Calculated properties

* Ho2CF2 (space group P-3m1): r²SCAN strongest infrared line 377 cm-1, strongest infrared line's intensity 2324 km/mol, total infrared intensity 5345 km/mol, highest polar longitudinal frequency 596 cm-1
* W4VSi10 (space group I4/mmm): r²SCAN highest phonon energy 57 meV
* AlMg2AgS4 (space group I-42m): r²SCAN largest longitudinal e 0.32 C/m², largest longitudinal d 5.2 pC/N, largest shear d 9.8 pC/N, size of hydrostatic d 0.0 pC/N, largest longitudinal g 81.6 mV m/N, largest thickness coupling k2 1.5 %
* CaLiAs (space group Pnma), calculated at 300 K: r²SCAN lattice thermal conductivity 5.4 W/(m K), isotopically pure lattice thermal conductivity 5.4 W/(m K), lattice thermal conductivity in 100 nm grains 4.0 W/(m K), lattice thermal diffusivity 2.9 mm²/s, isochoric heat capacity 1.83 MJ/(m³ K), heat capacity weighted anharmonic linewidth percent of frequency 1.4